Computed values

## orthorhombic AgMnZrS$_4$ [Imma]
DFT-PBEsol results
remark: not the ground state
formation energy per atom: -0.88 eV atom⁻¹

## monoclinic Ca$_5$MgS$_6$(010) surface [C2/m], t$_{film}$ = 11.8 Å
TASK results
electron affinity (EA): 0.71 eV

## BaPd2Ga [P63/mmc], (10-10) surface, 7.6 Å film
DFT (LDA) results
remark: doubtful
density of states within about 0.2 eV of the Fermi energy: 0.653 states/eV per atom

## rhombohedral WPt$_5$ [R32]
DFT-PBEsol results
remark: without LO-TO splitting
maximum zone-center phonon frequency (no LO-TO splitting): 190 cm⁻¹

## tetragonal Li$_2$SnF$_6$(001) surface [P4$_2$/mnm], t$_{film}$ = 18.4 Å
DFT-r2SCAN results
ionization energy: 9.13 eV

## Ba3NiSb2O9 [P-3m1]
DFT-r2SCAN results
largest local spin magnetic moment μ$_{spin}$: 1.710 Bohr magnetons

## orthorhombic Ti$_6$InGaO$_2$ [Amm2]
DFT-r2SCAN results
formation energy per atom: -1.37 eV atom⁻¹

## tetragonal ScPd$_{14}$Au [P4/mmm]
r2SCAN+SOC results
density of states within about 0.4 eV of the Fermi energy: 1.273 states/eV per atom

## ZrSb [Cmcm], neutral Zr vacancy (10-fold site), 36-atom cell, Sb-rich
r2SCAN+D3(BJ)-ATM results
remark: doubtful: it includes the strain energy of another functional's geometry
formation energy E$_f$: 1.66 eV

## trigonal BaAlP$_2$O$_8$ [P-3m1]
DFT-r2SCAN results
computed E$_g$: 0.00 eV

## SmC3O6H3 [R3m], neutral Li interstitial, 26-atom cell, from the pure elements
DFT-PBEsol results
formation energy E$_f$: -1.98 eV

## tetragonal IrCo$_2$Ni [P4/mmm], Mn$_{\mathrm{Co}}$, 25% Mn-doped
DFT-HSE06 results
density of states within about 0.4 eV of the Fermi energy: 0.378 states/eV per atom
DOS spin polarization near E$_F$: -37.59 %
net magnetic moment of the simulation cell (spin only): 14.03 Bohr magnetons
largest local spin magnetic moment μ$_{spin}$: 4.182 Bohr magnetons

## trigonal NaIrS$_2$(11-20) surface [P-3m1], t$_{film}$ = 3.6 Å
DFT-HSE06 results
computed E$_g$: 0.00 eV

## hexagonal Ni$_2$SnTe$_2$ [P6$_3$/mmc], two-dimensional (2D) nanosheet, 1 monolayer
TM results
workfunction: 4.95 eV

## anti-K2NiF4-type K$_4$OBr$_2$, neutral V$_{\mathrm{O}}$, 35-atom host supercell, chemical potentials taken from the elemental phases
DFT-PBEsol results
formation energy E$_f$: 4.42 eV

## tetragonal Co$_2$NiAg [P4/mmm]
BEEF-vdW results
density of states within about 0.4 eV of the Fermi energy: 1.281 states/eV per atom
DOS spin polarization near E$_F$: -78.33 %
largest local spin magnetic moment μ$_{spin}$: 1.741 Bohr magnetons